Simulation summary

Compound	Space group	System	Theory	Density of states within about 0.2 eV of the Fermi energy [states/eV per atom]	Energy relative to the unstrained structure [meV/atom]	Longitudinal stress in uniaxial tension (+) or compression (−) [GPa]
Zr2NbN3	I4/mmm, #139	+1.5% uniaxial strain along [001], other dimensions held	DFT (PBE)	0.407	3.937	7.141